Q: What does r²SCAN ΔSCF give for an O atom (neighbours Ga at 1.84 Å (which has 3 O), Ga at 2.11 Å (4 O), Ga at 2.16 Å (6 O), Ga at 2.19 Å (5 O); 2.23 Å from the defect) at an O vacancy holding one H (charge -1; as H on metal; the missing O was bonded to 1 In and 3 Ga; nearest metals Ga at 1.8 Å, Ga at 2.0 Å, In at 2.5 Å, Ga at 2.5 Å and Ga at 3.1 Å) in amorphous In-Ga-Zn oxide (In:Ga:Zn = 1:4:1) (remark: not checked against measurements; a learned potential made the glass; metals trap two of the electrons, and in HSE06 such forms are almost never as stable as charge +1; without the cell's charged background, about 0.2 eV higher per unit of positive charge)?
A: The O 1s BE shift vs. mean O BE of the defect-free film is -0.57 eV.

Q: What does HSE06 ΔSCF give for an O atom (bonded to 2 Si at 1.62 to 1.66 Å with an angle of 137°; 3.0 Å from the defect's centre; 0.8 Å into the amorphous SiO2 from the Si0.75Ge0.25/SiO2 interface at the channel's lower face) at a Si dangling bond (backed by two Ge and one O) with added OH (charge 0; 0.4 Å into the amorphous SiO2 from the Si0.75Ge0.25/SiO2 interface at the channel's lower face) in a stack of HfO2/SiO2 on Si0.75Ge0.25(001) strained to Si (remark: atoms' shifts narrowly missed their lab check; one small model of the interface; the alloy is an ordered stand-in)?
A: The ΔBE (O 1s, same atom, with defect minus without) is 0.23 eV.

Q: What does HSE06 ΔSCF on r²SCAN geometries give for an O atom (of a hydroxyl; neighbours Zn at 1.97 Å (which has 4 O), Zn at 2.06 Å (4 O), Ga at 2.10 Å (5 O); H at 0.984 Å; 0.98 Å from the defect) at interstitial H (charge +1; as a hydroxyl; nearest metals Zn at 2.3 Å, Zn at 2.5 Å, Ga at 2.7 Å, Ga at 3.0 Å and In at 3.0 Å) in a-InGaZnO₄ obtained at a quenching rate of 270 K ps⁻¹ (remark: a learned potential made the glass; without the cell's charged background, about 0.2 eV higher per unit of positive charge)?
A: The O 1s BE shift vs. mean O BE of the defect-free film is 1.51 eV.

Task: estimate the r²SCAN ΔSCF result for an O atom (neighbours Zn at 1.85 Å (which has 3 O), Zn at 1.89 Å (4 O), Zn at 1.89 Å (4 O); 3.74 Å from the defect) at an O vacancy (charge 0; the missing O was bonded to 1 In and 3 Zn; nearest metals Zn at 1.8 Å, Zn at 1.9 Å, In at 2.2 Å, Zn at 2.8 Å and Zn at 3.4 Å) in In-Zn-O in the amorphous phase (In:Zn at. ratio 1:3) (remark: not checked against measurements; a learned potential made the glass).
Answer: O 1s BE shift vs. mean O BE of the defect-free film 0.01 eV

Task: estimate the HSE06 ΔSCF result for an O atom (bonded to 3 Zn at 1.94 to 2.08 Å and 1 In at 2.21 Å; 4.9 Å from the defect's centre; 3.3 Å into the amorphous InGaZn4O7 from the interface) at an O vacancy with added N (charge +2; spin moment 1 μB; 0.6 Å into the amorphous HfO2 from the interface) in a stack of amorphous HfO₂ on an amorphous InGaZn₄O₇ substrate (remark: atoms' shifts narrowly missed their lab check; one small model of the interface; the mean of any spin-split line; includes a wider rearrangement of the stack).
Answer: ΔBE (O 1s, same atom, with defect minus without) 0.59 eV

Q: What does PBEsol ΔSCF on HSE06 geometries give for an O atom (bonded to 1 H at 0.97 Å and 2 In at 2.11 to 2.20 Å; bonded to the added H; 3.0 Å into the amorphous In2O3 from the interface) at an In vacancy with added 3 H (charge 0; 3.4 Å into the amorphous In2O3 from the interface) in a stack of amorphous HfO₂ on an amorphous In₂O₃ substrate (remark: atoms' shifts narrowly missed their lab check; one small model of the interface; includes a wider rearrangement of the stack)?
A: The ΔBE (O 1s, same atom, with defect minus without) is 1.76 eV, the O 1s binding-energy shift excluding final-state screening, vs. the same atom with no defect is 0.87 eV and the O 1s ΔBE, final-state part (with defect minus without, same atom) is 0.89 eV.

Task: estimate the LAK ΔSCF on r²SCAN geometries result for the O atom (of those within 4 Å) whose 1s level changes most at an O vacancy holding one H (charge -1; with two electrons trapped on metals) in amorphous In-Ga-Zn-O (In:Ga:Zn = 2:1:3) (remark: not checked against measurements; a learned potential made the glass; without the cell's charged background, about 0.2 eV higher per unit of positive charge; most sites may ionize in a larger cell; some sites aren't minima in HSE06; some sites include a lasting rearrangement of the glass; most sites are probably less stable than at charge +1).
Answer: O 1s ⟨ΔEb⟩ over 25 sites (zero at the mean O binding energy of the film without defects) -0.34 eV, ΔBE(O 1s) relative to the O mean in the defect-free film (min of 25 sites) -1.14 eV, O 1s BE shift vs. the defect-free film's O mean (highest of 25 sites) 0.35 eV, mean O 1s core-level binding-energy shift over the 3 sites bonded to 1 In, 1 Ga and 2 Zn (relative to the O mean in the defect-free film) 0.19 eV and mean core-level binding-energy shift ΔEB of O 1s (5 sites bonded to 1 In and 2 Zn, zero at the O average of the defect-free film) -0.69 eV

Q: What does HSE06 ΔSCF give for an O atom (bonded to 2 Si at 1.62 to 1.65 Å with an angle of 134°; 3.0 Å from the defect's centre; 1.3 Å into the amorphous SiO2 from the interface) at a Si dangling bond (backed by three Si, a centre of the Pb family) with B in place of the Si (charge 0; 1.2 Å into the Si from the interface) in a stack of SiO2 on Si(001) (model 3) (remark: atoms' shifts narrowly missed their lab check; one small model of the interface)?
A: The ΔBE (O 1s, same atom, with defect minus without) is 0.02 eV.

Q: What does HSE06 ΔSCF on r²SCAN geometries give for an O atom (neighbours Zn at 1.92 Å (which has 4 O), In at 2.05 Å (5 O), In at 2.15 Å (6 O); 3.11 Å from the defect) at an O vacancy holding two H (charge 0; as two H on metals; the missing O was bonded to 2 Ga and 1 Zn; nearest metals Ga at 1.6 Å, Ga at 2.1 Å, Zn at 2.1 Å, Ga at 3.2 Å and In at 3.5 Å) in amorphous In-Ga-Zn oxide (In:Ga:Zn = 10:1:1) (remark: not checked against measurements; a learned potential made the glass; includes a lasting rearrangement of the glass)?
A: The O 1s BE shift vs. mean O BE of the defect-free film is -0.34 eV.

Q: What does HSE06 ΔSCF give for an O atom (bonded to 3 Ga at 1.89 to 1.93 Å; 3.0 Å from the defect's centre; 1.4 Å into the β-Ga2O3 from the interface) at interstitial H (charge -1; 1.1 Å into the β-Ga2O3 from the interface) in a stack of amorphous SiO2 on β-Ga2O3(-201) (remark: atoms' shifts narrowly missed their lab check; one small model of the interface; includes a wider rearrangement of the stack; a lower structure may be missing)?
A: The ΔBE (O 1s, same atom, with defect minus without) is -0.23 eV.

Q: What does HSE06 ΔSCF on r²SCAN geometries give for the germanium-oxygen pair (Ge_Si–O_C) in 4H-silicon carbide in P6₃mc (4H polytype, charge +2, on the C site with 4 Si at 1.88 to 1.90 Å and the Si site with 4 C at 1.89 to 1.90 Å, atom: O with 3 Si at 1.94 Å and 1 Ge at 2.24 Å, part of the defect) (remark: such values missed their lab check)?
A: The O 1s core-level binding energy shift relative to substitutional O on the C site in charge state +2 is -0.14 eV.

Task: estimate the HSE06 ΔSCF result for an O atom (bonded to 2 Si at 1.60 to 1.63 Å with an angle of 158°; 4.6 Å from the defect's centre; 1.3 Å into the amorphous SiO2 from the interface) at an O vacancy with added F (charge +1; 5.7 Å into the amorphous SiO2 from the interface) in a stack of amorphous SiO2 on amorphous InGaZnO4 (remark: atoms' shifts narrowly missed their lab check; one small model of the interface).
Answer: ΔBE (O 1s, same atom, with defect minus without) 2.37 eV